Calculated properties

Q: What does transition-state theory on r2SCAN+rVV10 give for the reaction HfCp(NMe2)3 → C11H22HfN3* + H* (by C-H scission; HfCp(NMe2)3 = (cyclopentadienyl)tris(dimethylamido)hafnium) at a full inhibitor layer of butyltrihydroxysilane (bound by Si(nBu)(OH)3 → SiC4H11O3* + ½ H2; 5.4 per nm²), less one molecule per cell, on clean W(110) surface (1.48 nm² cell, gas at 10 Pa) (remark: not checked against measurements; from a constrained structure, not a true saddle; the reference layer relaxed to a lower form; with estimated vibrations)?
A: The log10 of the attempt frequency for reaction from the adsorbed state in s⁻¹ at 250 °C is 8.2 and the log10[k(250 °C)/s⁻¹] for the adsorbed precursor state reacting is -46.6.

Task: estimate the transition-state theory on r2SCAN+rVV10 result for the reaction [C4H7O2]* + HfCp(NMe2)3 → NMe2* + [C4H7O2]Hf(C5H5)(NMe2)2* (HfCp(NMe2)3 = (cyclopentadienyl)tris(dimethylamido)hafnium) at a full inhibitor layer of butanoic acid (bound by nPrCOOH → C4H7O2* + ½ H2; 6.1 per nm²), less one molecule per cell, on clean Cu(111) surface (1.48 nm² cell, gas at 10 Pa) (remark: not checked against measurements; a structure isn't fully relaxed; a surface atom is drawn up, over an unknown barrier; from a constrained structure, not a true saddle; with estimated vibrations).
Answer: log10 of the attempt frequency for reaction from the adsorbed state in s⁻¹ at 250 °C 12.7 and log10[k(250 °C)/s⁻¹] for the adsorbed precursor state reacting -22.3

Task: estimate the transition-state theory on r2SCAN+rVV10 result for the reaction Hf(NMe2)4 → Hf(NMe2)3* + NMe2* (Hf(NMe2)4 = tetrakis(dimethylamido)hafnium) at a full inhibitor layer of 1-octanethiol (bound by OctSH → C8H17S* + ½ H2; 5.7 per nm²), less one molecule per cell, on clean Ru(0001) surface (1.57 nm² cell, gas at 10 Pa) (remark: not checked against measurements; from a constrained structure, not a true saddle; the inhibitors move aside, over an unknown barrier; the reference layer relaxed to a lower form; with estimated vibrations).
Answer: log10 of the attempt frequency for reaction from the adsorbed state in s⁻¹ at 250 °C 8.6 and log10[k(250 °C)/s⁻¹] for the adsorbed precursor state reacting -38.1

Task: estimate the transition-state theory on r2SCAN+rVV10 result for the reaction [C2H6N]* + RuCpEt(CO)2 → [C2H6N]Ru(C5H5)Et(CO)* + CO (RuCpEt(CO)2 = dicarbonyl(cyclopentadienyl)(ethyl)ruthenium) at a full inhibitor layer of bis(dimethylamino)dimethylsilane (bound by SiMe2(NMe2)2 → SiC4H12N* + C2H6N*; 1.1 per nm²), less one molecule per cell, on clean TiN(100) surface (1.78 nm² cell, gas at 10 Pa) (remark: not checked against measurements; an unconfirmed saddle; with estimated vibrations).
Answer: log10 of the attempt frequency for reaction from the adsorbed state in s⁻¹ at 250 °C 13.1 and log10[k(250 °C)/s⁻¹] for the adsorbed precursor state reacting -10.6